We ran r2SCAN+U on Cs2NaCrF6 (Fm-3m) and found that its mean surface energy of the equilibrium morphology is 0.41 J/m2, its fractional area of the dominant set of symmetry-equivalent faces on the Wulff polyhedron is 51 %, its flatness of the Wulff construction is 1, its elongation of the Wulff polyhedron is 1, its degree of sphericity of the equilibrium crystal habit is 0.95 and its energy of formation of a 5 nm nanocrystal is -3.079 eV/atom. When eulytine-type bismuth germanate is calculated with DFT (r2SCAN), the mean surface energy of the equilibrium morphology is 0.77 J/m2, the flatness of the Wulff construction is 1, the elongation of the Wulff polyhedron is 1, the degree of sphericity of the equilibrium crystal habit is 0.91 and the energy of formation of a 5 nm nanocrystal is -1.504 eV/atom. When Mg6Th4SrK2P6N4S (I4/mmm) is calculated with r2SCAN+rVV10, the mean surface energy of the equilibrium morphology is 0.52 J/m2, the fractional area of the dominant set of symmetry-equivalent faces on the Wulff polyhedron is 66 %, the flatness of the Wulff construction is 4.67, the elongation of the Wulff polyhedron is 1, the degree of sphericity of the equilibrium crystal habit is 0.64 and the energy of formation of a 5 nm nanocrystal is -1.240 eV/atom. We ran r2SCAN+rVV10 on Hf2YRbO6 (P21/c) and found that its mean surface energy of the equilibrium morphology is 0.61 J/m2, its fractional area of the dominant set of symmetry-equivalent faces on the Wulff polyhedron is 71 %, its flatness of the Wulff construction is 4.36, its elongation of the Wulff polyhedron is 1.07, its degree of sphericity of the equilibrium crystal habit is 0.63 and its energy of formation of a 5 nm nanocrystal is -3.454 eV/atom. We ran r2SCAN+rVV10 on Ga2PtNi2La5Si3BrF (R3m) and found that its mean surface energy of the equilibrium morphology is 0.65 J/m2, its fractional area of the dominant set of symmetry-equivalent faces on the Wulff polyhedron is 64 %, its flatness of the Wulff construction is 3.71, its elongation of the Wulff polyhedron is 1, its degree of sphericity of the equilibrium crystal habit is 0.70 and its energy of formation of a 5 nm nanocrystal is -1.143 eV/atom. When SnIn2CdP4 (I-42m) is calculated with r2SCAN+rVV10, the mean surface energy of the equilibrium morphology is 0.87 J/m2, the fractional area of the dominant set of symmetry-equivalent faces on the Wulff polyhedron is 38 %, the flatness of the Wulff construction is 1.02, the elongation of the Wulff polyhedron is 1, the degree of sphericity of the equilibrium crystal habit is 0.95 and the energy of formation of a 5 nm nanocrystal is -0.082 eV/atom. We ran DFT (r2SCAN) on TaHf2LaC2N2 (R-3m) and found that its mean surface energy of the equilibrium morphology is 1.43 J/m2, its fractional area of the dominant set of symmetry-equivalent faces on the Wulff polyhedron is 54 %, its flatness of the Wulff construction is 1.1, its elongation of the Wulff polyhedron is 1, its degree of sphericity of the equilibrium crystal habit is 0.86 and its energy of formation of a 5 nm nanocrystal is -1.171 eV/atom. When Hf11Sc15N27 (P3m1) is calculated with r2SCAN+rVV10, the mean surface energy of the equilibrium morphology is 0.92 J/m2, the fractional area of the dominant set of symmetry-equivalent faces on the Wulff polyhedron is 79 %, the flatness of the Wulff construction is 7.06, the elongation of the Wulff polyhedron is 1, the degree of sphericity of the equilibrium crystal habit is 0.51 and the energy of formation of a 5 nm nanocrystal is -2.004 eV/atom. When SnInScS3 (P21/m) is calculated with r2SCAN+rVV10, the mean surface energy of the equilibrium morphology is 0.32 J/m2, the fractional area of the dominant set of symmetry-equivalent faces on the Wulff polyhedron is 30 %, the flatness of the Wulff construction is 1.38, the elongation of the Wulff polyhedron is 2.08, the degree of sphericity of the equilibrium crystal habit is 0.83 and the energy of formation of a 5 nm nanocrystal is -1.116 eV/atom. We ran DFT (r2SCAN) on Mo3VSn3SbO16 (P21/m) and found that its mean surface energy of the equilibrium morphology is 0.19 J/m2, its fractional area of the dominant set of symmetry-equivalent faces on the Wulff polyhedron is 39 %, its flatness of the Wulff construction is 1.16, its degree of sphericity of the equilibrium crystal habit is 0.75 and its energy of formation of a 5 nm nanocrystal is -1.898 eV/atom. When Li2CsSb (P-3m1) is calculated with r2SCAN+rVV10, the mean surface energy of the equilibrium morphology is 0.15 J/m2, the fractional area of the dominant set of symmetry-equivalent faces on the Wulff polyhedron is 67 %, the flatness of the Wulff construction is 3.97, the elongation of the Wulff polyhedron is 1 and the energy of formation of a 5 nm nanocrystal is -0.577 eV/atom. When MgAl2O4 (Pmma) is calculated with DFT (r2SCAN), the mean surface energy of the equilibrium morphology is 1.21 J/m2, the fractional area of the dominant set of symmetry-equivalent faces on the Wulff polyhedron is 63 %, the flatness of the Wulff construction is 1.15, the elongation of the Wulff polyhedron is 1.04, the degree of sphericity of the equilibrium crystal habit is 0.80 and the energy of formation of a 5 nm nanocrystal is -3.114 eV/atom. Measurements on MgAl2O4 (spinel, Fd-3m) find a mean surface energy of 1.8 J/m² (surface enthalpy, average over faces, derived indirectly, oxide melt solution calorimetry). We ran r2SCAN+rVV10 on TiY2NaO5Cl (P4/nmm) and found that its mean surface energy of the equilibrium morphology is 0.54 J/m2, its fractional area of the dominant set of symmetry-equivalent faces on the Wulff polyhedron is 63 %, its flatness of the Wulff construction is 4.08, its elongation of the Wulff polyhedron is 1 and its energy of formation of a 5 nm nanocrystal is -3.273 eV/atom. When ZrYAs2 (R-3m) is calculated with DFT (r2SCAN), the mean surface energy of the equilibrium morphology is 0.73 J/m2, the fractional area of the dominant set of symmetry-equivalent faces on the Wulff polyhedron is 100 %, the flatness of the Wulff construction is 1, the elongation of the Wulff polyhedron is 1.01, the degree of sphericity of the equilibrium crystal habit is 0.81 and the energy of formation of a 5 nm nanocrystal is -1.396 eV/atom. When V2Mg2Rb3CsF12 (P63/mmc) is calculated with r2SCAN+U, the mean surface energy of the equilibrium morphology is 0.40 J/m2, the fractional area of the dominant set of symmetry-equivalent faces on the Wulff polyhedron is 67 %, the flatness of the Wulff construction is 1, the elongation of the Wulff polyhedron is 2.63, the degree of sphericity of the equilibrium crystal habit is 0.84 and the energy of formation of a 5 nm nanocrystal is -3.208 eV/atom. We ran DFT (r2SCAN) on Bi2Ni8Nb2K (I4/mmm) and found that its mean surface energy of the equilibrium morphology is 0.52 J/m2, its fractional area of the dominant set of symmetry-equivalent faces on the Wulff polyhedron is 71 %, its flatness of the Wulff construction is 4.55, its elongation of the Wulff polyhedron is 1, its degree of sphericity of the equilibrium crystal habit is 0.64 and its energy of formation of a 5 nm nanocrystal is -0.105 eV/atom.